Calculated properties

PtSnTiS6 (space group R3), at 4 gigapascals by PET-MAD-S 1.6+D3(BJ) (machine-learned potential) (remark: without LO-TO splitting) => highest-frequency Γ mode without LO–TO splitting 358 1/cm
ZnVCaF6 (space group P312) by PBEsol (remark: without LO-TO splitting) => highest-frequency Γ mode without LO–TO splitting 440 1/cm
Mg2Cd5STe6 (space group R3m), +2.4% biaxial strain in the (0001) plane by HSE06 (remark: without LO-TO splitting) => highest-frequency Γ mode without LO–TO splitting 359 1/cm
CoB (space group Pnma) by BEEF-vdW (remark: without LO-TO splitting) => highest-frequency Γ mode without LO–TO splitting 722 1/cm